Computed values

GaAl7N8 in Cm, Ni on Al's site, an ordered alloy, on the 2a site with 4 N neighbours at a mean 1.90 Å
functional: DD-RSH-CAM
remark: this method missed its lab check on levels
PL FWHM (300 K, electron capture, initial charge 0): 0.66 eV

cubic AlP, N at an interstitial site
functional: HSE06
remark: a lower state may be missing; this method missed its lab check on levels
PL band width W(300 K) for hole capture by the -1 state: 0.48 eV

InAl7N8 in #8, Ta dopant on an Al site, ordered alloy, Wyckoff position 4b, coordinated by 4 N at an average distance of 1.90 Å
functional: DD-RSH-CAM
PL band width W(300 K) for hole capture by the +1 state: 0.66 eV

ferroelectric LiNbO3 in #161, Ti dopant on a Li site
functional: HSE06
remark: this method missed its lab check on levels
PL band width W(300 K) for hole capture by the +2 state: 0.74 eV

α-Al2O3 in R-3c, Mn on Al's site
functional: HSE06
remark: this method missed its lab check on levels
PL FWHM (300 K, electron capture, initial charge 0): 0.93 eV

tetragonal GeO2, Zn dopant on a Ge site
functional: HSE06
PL FWHM (300 K, electron capture, initial charge -1): 0.58 eV

ceria (CeO2) in #225, F dopant on an O site
functional: HSE06
remark: this method missed its lab check on levels
PL band width W(300 K) for hole capture by the 0 state: 0.56 eV

ferroelectric orthorhombic HfO2, Ta dopant on a Hf site
functional: HSE06
remark: this method missed its lab check on levels
PL band width W(300 K) for hole capture by the 0 state: 0.66 eV

Dy2O3 in Ia-3, F on O's site
functional: DD-RSH-CAM
remark: a lower state may be missing; this method missed its lab check on levels
PL band width W(300 K) for hole capture by the 0 state: 0.68 eV

4H-SiC, Zn dopant on a C site, Wyckoff 2b site, 4-fold coordinated by Si, mean neighbour distance 1.88 Å
functional: HSE06
PL band width W(300 K) for hole capture by the 0 state: 0.40 eV

1T-HfS2, As dopant on a Hf site
functional: DD-RSH-CAM
remark: may be too shallow; a less sure level; this method missed its lab check on levels
PL FWHM (300 K, electron capture, initial charge 0): 0.35 eV

cubic Y2O3 in #206, Ag at an interstitial site
functional: HSE06
remark: a lower state may be missing; the carriers may be the host's own; this method missed its lab check on levels
PL FWHM (300 K, electron capture, initial charge +2): 0.70 eV

GeSi3 in #115, Fe at an interstitial site, atomically ordered alloy
functional: DD-RSH-CAM
remark: a lower state may be missing; a charge may not be stable; this method missed its lab check on levels
PL FWHM (300 K, electron capture, initial charge +2): 0.16 eV

zinc-blende GeSi, Li dopant on a Ge site
functional: DD-RSH-CAM
remark: not converged with the cell's size; a charge may not be stable
PL band width W(300 K) for hole capture by the -2 state: 0.18 eV

YAG (Y3Al5O12) in #230, Mo dopant on an Al site, 16a site, CN = 6 (O), d_avg = 1.92 Å
functional: HSE06
PL band width W(300 K) for hole capture by the 0 state: 0.72 eV

Si2CN4 in #41, As dopant on a C site
functional: DD-RSH-CAM
remark: a lower state may be missing; this method missed its lab check on levels
PL FWHM (300 K, electron capture, initial charge 0): 0.68 eV

LiNbO3-type LiTaO3, Ti dopant on a Li site
functional: DD-RSH-CAM
remark: this method missed its lab check on levels
PL band width W(300 K) for hole capture by the +2 state: 0.80 eV

ZnTe in F-43m, C on Te's site
functional: DD-RSH-CAM
PL FWHM (300 K, electron capture, initial charge -1): 0.34 eV

ζ-Nb2O5, Al at an interstitial site
functional: HSE06
remark: a lower state may be missing; this method missed its lab check on levels
PL band width W(300 K) for hole capture by the +2 state: 0.70 eV

zinc-blende BP, Mg dopant on a B site
functional: HSE06
remark: not checked against measurements
PL FWHM (300 K, electron capture, initial charge 0): 0.27 eV

zinc-blende ZnSe in F-43m, interstitial Ni
functional: HSE06
remark: a lower state may be missing; this method missed its lab check on levels
PL band width W(300 K) for hole capture by the 0 state: 0.34 eV

wurtzite AlN in P63mc, Ag on Al's site
functional: HSE06
PL FWHM (300 K, electron capture, initial charge -1): 0.53 eV

2H-WSe2, Ru dopant on a W site
functional: HSE06
PL FWHM (300 K, electron capture, initial charge +1): 0.24 eV

hexagonal BN, Mg at an interstitial site
functional: HSE06
remark: a lower state may be missing; the carriers may be the host's own; this method missed its lab check on levels
PL band width W(300 K) for hole capture by the +1 state: 0.84 eV